Calculated properties

The K_Zr defect in ferroelectric orthorhombic zirconium(IV) oxide was studied in G0W0 from r²SCAN + r²SCAN relaxation energies (remark: the host's gap may be too narrow; the carriers probably lie mostly on the host's atoms; not converged with the cell's size; not checked against measurements), where its (+/0) CTL above the VBM equals 1.29 eV.

Within HSE06, the Bi_Zn defect in sphalerite (zinc monosulfide) (remark: spin-orbit coupling matters here, and is left out; the host's gap may be too narrow) is found to have a (+/0) CTL above the VBM of 2.45 eV, a (+/0) CTL below the CBM of 0.93 eV, a (0/-) CTL above the VBM of 3.07 eV and a (0/-) CTL below the CBM of 0.31 eV.

Within DD-RSH-CAM, Sr on Al's site in zinc-blende AlP (F-43m) (remark: not converged with the cell's size; this method missed its lab check) is found to have a (+/0) CTL above the VBM of 0.56 eV and a (+/0) CTL below the CBM of 1.93 eV.

Al on Sn's site next to Zn on Sn's site in rutile SnO2 (P42/mnm) (in its lowest form at each charge) was studied in r2SCAN (remark: the pair may not be bound; not checked against measurements), where its (2-/3-) CTL above the VBM equals 1.29 eV, its pressure coefficient of ε(-2/-3) − E_V equals 8 meV/GPa and its pressure coefficient of the depth of the (-2/-3) charge transition level below the conduction band edge equals 45 meV/GPa.

The Sc_Ce defect in fluorite ceric oxide (total spin moment of 3 μB in the +2 charge state and 2 μB in the +1 charge state) was studied in HSE06 (remark: the same atoms are lower as another defect; the host itself traps this carrier about as well), where its (2+/+) CTL above the VBM equals 0.64 eV and its (2+/+) CTL below the CBM equals 2.98 eV.

Within HSE06, Ru on Cd's site in zinc-blende CdTe (F-43m) (net spin 0 μB at charge +2 and 1 μB at charge +1) is found to have a (2+/+) CTL above the VBM of 0.21 eV and a (2+/+) CTL below the CBM of 1.31 eV.

Within r2SCAN, P on Si's site next to a vacancy of Si in alpha-quartz SiO2 (P3221) (in its lowest form at each charge) (remark: depends on the cell's size; not checked against measurements) is found to have a (+/0) CTL above the VBM of 1.76 eV, a pressure coefficient of ε(+1/0) − E_V of 17 meV/GPa and a pressure coefficient of the depth of the (+1/0) charge transition level below the conduction band edge of 76 meV/GPa.

Within HSE06, the Br_O defect in α-quartz germanium(IV) oxide (P3_121) (remark: the carriers may be the host's own; a charge may not be stable; the host's gap may be too narrow; this method missed its lab check) is found to have a (3+/+) CTL above the VBM of 0.69 eV and a (3+/+) CTL below the CBM of 4.89 eV.

The C_O defect in MgZnO2 (Pmc2_1) (ordered alloy, 2a site coordinated by 2 Mg and 2 Zn at an average distance of 1.98 Å) was studied in DD-RSH-CAM (remark: an unsure finite-size correction; the host's gap may be too wide), where its (6+/4+) CTL above the VBM equals 1.97 eV and its (6+/4+) CTL below the CBM equals 3.76 eV.

A Sr_Hf-V_O pair in monoclinic hafnium(IV) oxide (at the O site with 3 Hf neighbors (average distance 2.08 Å), spin moment 1 μB in the -1 charge state and 0 μB in the -2 charge state) was studied in DD-r²SCAN, where its (-/2-) CTL above the VBM equals 5.47 eV and its (-/2-) CTL below the CBM equals 1.11 eV.

Within HSE06, the Ca_Sr defect in cubic strontium titanium trioxide (remark: the carriers may be the host's own; a charge may not be stable; the host's gap is unsure) is found to have a (2+/0) CTL above the VBM of 0.66 eV and a (2+/0) CTL below the CBM of 2.67 eV.

Within r²SCAN with HSE06 band edges, the Ca_Ba defect in rhombohedral barium metatitanate (remark: the carriers may be the host's own; a charge may not be stable; the host's gap is unsure; the carriers probably lie mostly on the host's atoms) is found to have a (2+/0) CTL above the VBM of 0.61 eV and a (2+/0) CTL below the CBM of 3.35 eV.

Within r2SCAN, Sb on Si's site next to interstitial C in diamond cubic Si (Fd-3m) (net spin 0 μB at charge +1 and 1 μB at charge 0) (remark: this method missed its lab check) is found to have a (+/0) CTL above the VBM of 0.37 eV and a (+/0) CTL below the CBM of 0.40 eV.

Co on C's site in Si2CN4 (Aea2) was studied in r²SCAN with HSE06 band edges (remark: less sure for a partly filled d or f shell; an unsure finite-size correction; the carriers may be the host's own; a charge may not be stable; the host's gap may be too narrow; this method missed its lab check), where its (2-/3-) CTL above the VBM equals 5.36 eV and its (2-/3-) CTL below the CBM equals 0.41 eV.

an extra Ru atom in amorphous As2Se3 (mean over cells' lowest sites) was studied in PBEsol on r²SCAN geometries (remark: not checked against measurements; a learned potential made the glass; charge or spin leaves the guest in some cells; the guest binds to a flaw of the glass in some cells; this method may prefer other sites), where its (2+/0) CTL above the VBM equals 0.26 eV.

The Ni_Sb defect in tellurantimony (diantimony tritelluride) was studied in HSE06 (remark: an unsure finite-size correction; spin-orbit coupling matters here, and is left out; less sure for a partly filled d or f shell; a charge may not be stable; this method missed its lab check), where its (-/2-) CTL above the VBM equals 0.47 eV and its (-/2-) CTL below the CBM equals 0.00 eV.